Simulation summary

formula  case  method  remark  closest O···Ru contact, O of the molecule to Ru of the surface [Å]  net charge of the adsorbed molecule by Bader charge analysis [e]
bare (0001) face of ruthenium  tris(tert-butoxy)(hydroxy)silane adsorbed, slab cell with a surface area of 1.01 nm²  r2SCAN+rVV10  crowded by its periodic images  2.21  -0.07